First-principles data

Q: What does PBEsol give for Ni5LiP (P4/mmm) (+4.5% uniaxial strain along [110])?
A: The net moment is 0.04 μB/atom.

Q: What does PET-OMat-S (machine-learned potential) give for Nb3MoCo3Al (P-6m2)?
A: The lowest optical phonon at the zone centre (negative if imaginary) is 11.35 cm⁻¹.

Task: estimate the PBEsol result for Zr2TiCu3 (P4/mmm).
Answer: elastic constant C13 130.3 GPa, elastic constant C33 156.4 GPa, elastic constant C44 39.69 GPa, largest spin moment on one atom 0.106 μB, Poisson's ratio (Hill average) 0.405 and longitudinal speed of sound in a polycrystal 4.802 km/s

Task: estimate the PBEsol result for Ba2Ag2HfS5 (C2/m).
Answer: volume 22.9 Å³/atom